compound  space group  system  method  remark  result
amorphous InGaZnO₄ cooled from the melt at 270 K/ps  -  In atom (bonded to 5 O at 2.02 to 2.46 Å), no defects, quench #4  HSE06 on r²SCAN geometries  such values missed their lab check, which had only other elements; a learned potential made the glass  QCC C_Q for In-115 330 MHz
α-quartz SiO₂  P3₂21  complex of interstitial H and interstitial H (Hᵢ–Hᵢ), charge -1, spin 1/2, about C2 symmetry, nucleus: O with 2 Si at 1.61 Å, 3.07 Å from the atom with the most spin, mean of 2 alike  DD-PBE0 on HSE06 geometries  this charge is never the stable one  ¹⁷O A_iso -1.21 MHz; ¹⁷O anisotropic hfi parameter (A∥ − a)/2 -0.60 MHz; quadrupolar coupling constant χ of oxygen-17 -5.53 MHz; Voronoi spin population of the atom 0.003 electrons